* MnAu3Ga (Cmcm, No. 63): r2SCAN PDOS(E_F) of manganese 3d orbitals per eV per atom of Mn 0.22, PDOS(E_F) of gold 5d orbitals per eV per atom of Au 0.054, PDOS(E_F) of gallium 4s orbitals per eV per atom of Ga 0.077, PDOS(E_F) of gallium 4p orbitals per eV per atom of Ga 0.28
* Mg5Pt (Pmma): r2SCAN PDOS(E_F) of platinum 5d orbitals per eV per atom of Pt 0.13
* ordered W0.5Mo0.5Ni (Pm, No. 6): r2SCAN PDOS(E_F) of tungsten 5d orbitals per eV per atom of W 0.73, PDOS(E_F) of molybdenum 4d orbitals per eV per atom of Mo 0.82, PDOS(E_F) of nickel 3d orbitals per eV per atom of Ni 0.83
* Na3Ce3GeS8 (R-3m): r2SCAN+rVV10 PDOS(E_F) of cerium 5d orbitals per eV per atom of Ce 0.040, PDOS(E_F) of cerium 4f orbitals per eV per atom of Ce 4.74, PDOS(E_F) of germanium 4s orbitals per eV per atom of Ge 0.22, PDOS(E_F) of germanium 4p orbitals per eV per atom of Ge 0.003, PDOS(E_F) of sulfur 3p orbitals per eV per atom of S 0.056
* FePd4ZnGa2 (P4/mmm, No. 123): r2SCAN PDOS(E_F) of iron 3d orbitals per eV per atom of Fe 0.83, PDOS(E_F) of palladium 4d orbitals per eV per atom of Pd 0.26, PDOS(E_F) of zinc 3d orbitals per eV per atom of Zn 0.007, PDOS(E_F) of gallium 4s orbitals per eV per atom of Ga 0.048, PDOS(E_F) of gallium 4p orbitals per eV per atom of Ga 0.44
* La2RhIr3Si4 (P-4m2, No. 115): r2SCAN PDOS(E_F) of lanthanum 5d orbitals per eV per atom of La 0.60, PDOS(E_F) of lanthanum 4f orbitals per eV per atom of La 0.092, PDOS(E_F) of rhodium 4d orbitals per eV per atom of Rh 0.28, PDOS(E_F) of iridium 5d orbitals per eV per atom of Ir 0.26, PDOS(E_F) of silicon 3p orbitals per eV per atom of Si 0.19
* Zr4AlC2Se (P-6m2, No. 187): r2SCAN PDOS(E_F) of zirconium 4d orbitals per eV per atom of Zr 0.33, PDOS(E_F) of aluminum 3p orbitals per eV per atom of Al 0.13, PDOS(E_F) of carbon 2p orbitals per eV per atom of C 0.023, PDOS(E_F) of selenium 4p orbitals per eV per atom of Se 0.024
* Fe7Ir (P4/mmm): r2SCAN PDOS(E_F) of iron 3d orbitals per eV per atom of Fe 0.59, PDOS(E_F) of iridium 5d orbitals per eV per atom of Ir 0.40
* Dy3InN (Pm-3m, No. 221): r2SCAN PDOS(E_F) of dysprosium 5d orbitals per eV per atom of Dy 0.57, PDOS(E_F) of indium 5s orbitals per eV per atom of In 0.001, PDOS(E_F) of indium 5p orbitals per eV per atom of In 0.011, PDOS(E_F) of nitrogen 2p orbitals per eV per atom of N 0.033
* TiVW6 (P4/mmm): r2SCAN PDOS(E_F) of titanium 3d orbitals per eV per atom of Ti 0.58, PDOS(E_F) of vanadium 3d orbitals per eV per atom of V 0.54, PDOS(E_F) of tungsten 5d orbitals per eV per atom of W 0.35
* BaCrRuP2 (I-4m2, No. 119): r2SCAN PDOS(E_F) of barium 5d orbitals per eV per atom of Ba 0.27, PDOS(E_F) of chromium 3d orbitals per eV per atom of Cr 0.43, PDOS(E_F) of ruthenium 4d orbitals per eV per atom of Ru 0.58, PDOS(E_F) of phosphorus 3p orbitals per eV per atom of P 0.19
* Y2BiO2 (I4/mmm, No. 139): r2SCAN PDOS(E_F) of yttrium 4d orbitals per eV per atom of Y 0.053, PDOS(E_F) of bismuth 6s orbitals per eV per atom of Bi 0.015, PDOS(E_F) of bismuth 6p orbitals per eV per atom of Bi 0.42, PDOS(E_F) of oxygen 2p orbitals per eV per atom of O 0.009